With harmonic transition-state theory on RPBE//rev-vdW-DF2, we obtain for breakdown of Ru(CO)2* into Ru(CO)* and CO* on an Ru(0001) surface carrying a preadsorbed O layer of 11.8 atoms per nm² (periodic surface cell of 1.02 square nanometres) (remark: the barrier may be too high, as the path starts above the reactants' lowest state; the saddle has no imaginary mode on a rigid slab; the barrier may be too low, as DFT didn't follow the whole path) a log10 of the forward rate constant in s⁻¹ (200 °C) of 2.0, a log10 of the forward rate constant in s⁻¹ (300 °C) of 3.8, a log10 of the forward rate constant in s⁻¹ (400 °C) of 5.1 and a log10 of the backward rate constant in s⁻¹ (300 °C, per site at unit coverages) of 1.9.
Calculations on the reaction Pt(MeCp)* + H* → Pt* + MeCpH* on Si-terminated PtSi(011) (axes b < a < c) (MeCpH: 1-methylcyclopentadiene) with harmonic transition-state theory on RPBE//rev-vdW-DF2 (remark: the saddle is only one stage's, and another may be higher; DFT didn't follow the whole path; the saddle is mainly another motion than the bond's breaking) yield a log10 of the forward rate constant in s⁻¹ (200 °C, per site at unit coverages) of -7.5, a log10 of the forward rate constant in s⁻¹ (300 °C, per site at unit coverages) of -4.2, a log10 of the forward rate constant in s⁻¹ (400 °C, per site at unit coverages) of -2.0 and a log10 of the backward rate constant in s⁻¹ (300 °C, per site at unit coverages) of -0.2.
With harmonic transition-state theory on optB88-vdW//rev-vdW-DF2, we obtain for the reaction CF3* → CF2* + F* on Rh(211) (remark: the same calculation in rev-vdW-DF2 missed its lab check on barriers) a log10 of the forward rate constant in s⁻¹ (200 °C) of 10.9, a log10 of the forward rate constant in s⁻¹ (300 °C) of 11.2, a log10 of the forward rate constant in s⁻¹ (400 °C) of 11.5 and a log10 of the backward rate constant in s⁻¹ (300 °C, per site at unit coverages) of 3.8.
Calculations on Mo(OH)Cl4* → MoOCl4* + H* on Mo(110) with harmonic transition-state theory on RPBE//rev-vdW-DF2 (remark: further bonds break past the saddle) yield a log10 of the forward rate constant in s⁻¹ (200 °C) of 6.3, a log10 of the forward rate constant in s⁻¹ (300 °C) of 7.5, a log10 of the forward rate constant in s⁻¹ (400 °C) of 8.5 and a log10 of the backward rate constant in s⁻¹ (300 °C, per site at unit coverages) of -1.7.